Calculated properties

r2SCAN+U+rVV10 predicts that Ni3O5Sn [P3, no. 143] has an average volume per atom of 10.3 Å^3/atom.

DFT (r2SCAN) gives O5PtZn3 [Pmn21, no. 31] an average volume per atom of 12.1 Å^3/atom.

DFT (r2SCAN) predicts that Sr2RuO5 [P21/c] has an average volume per atom of 14.6 Å^3/atom.

r2SCAN+U gives MnO5SiSr [Cmce, no. 64] an average volume per atom of 11.0 Å^3/atom.